Ba2IrO4 in P4/mmm | r2SCAN shifted to the HSE06 gap | RI at 589 nm (polarization ⊥ c) 2.28 | RI at 589 nm (along c) 2.08
Bi14PdBr16 in P-1 | r2SCAN+rVV10 shifted to the HSE06 gap | refractive index at 589 nm in a direction 53° from the a axis 3.05 | 589 nm refractive index along an indicatrix axis inclined at 14° to b 3.39 | refractive index at 589 nm in a direction 37° from the a axis 3.55
C4H7I2NS2 in Cc | r2SCAN+rVV10 shifted to the HSE06 gap | refractive index at 589 nm in a direction 63° from the a axis 1.93 | refractive index at 589 nm for light polarized along b 2.28 | n (λ = 589 nm, E at 27° to c) 2.50
Li2CoRh2O6 in C2/m | r2SCAN+U shifted to the HSE06 gap | index of refraction at 589 nm for light polarized perpendicular to the ab-plane 2.18 | refractive index na at 589 nm 2.65 | refractive index at 589 nm for light polarized along b 3.38
LiBaF4 in P-1 | r2SCAN shifted to the HSE06 gap | n (λ = 589 nm, E at 47° to c) 1.47 | 589 nm refractive index along an indicatrix axis inclined at 40° to b 1.77 | refractive index at 589 nm in a direction 35° from the a axis 1.86
Rb3CoRh2Se6 in C2/m | r2SCAN shifted to the HSE06 gap | index of refraction at 589 nm for light polarized perpendicular to the ab-plane 3.05 | refractive index at 589 nm for light polarized along b 4.81 | refractive index na at 589 nm 4.81
LiMnS2 in Pnnm | r2SCAN shifted to the HSE06 gap | refractive index na at 589 nm 3.87 | refractive index at 589 nm for light polarized along b 3.95 | RI at 589 nm (along c) 4.17
K3Ce2InS6 in C2/m | r2SCAN+rVV10 shifted to the HSE06 gap | index of refraction at 589 nm for light polarized perpendicular to the ab-plane 2.03 | refractive index na at 589 nm 2.15 | refractive index at 589 nm for light polarized along b 2.15
Ba2AgCuS2F2 in P-4m2 | r2SCAN shifted to the HSE06 gap | RI at 589 nm (polarization ⊥ c) 2.34 | RI at 589 nm (along c) 2.22
Li5GaS4 in P21/m | r2SCAN shifted to the HSE06 gap | refractive index at 589 nm for light polarized along b 2.14 | n (λ = 589 nm, E at 3° to c) 2.15 | 589 nm index of refraction with vibration direction approximately normal to (100) 2.18
MoP2O8 in P21212 | r2SCAN+rVV10 shifted to the HSE06 gap | refractive index na at 589 nm 1.85 | refractive index at 589 nm for light polarized along b 1.83 | RI at 589 nm (along c) 1.83
C11H9Cl2N3O4 in P-1 | r2SCAN+rVV10 shifted to the HSE06 gap | 589 nm refractive index along an indicatrix axis inclined at 44° to b 1.71 | n (λ = 589 nm, E at 16° to c) 1.90 | refractive index at 589 nm in a direction 33° from the a axis 2.59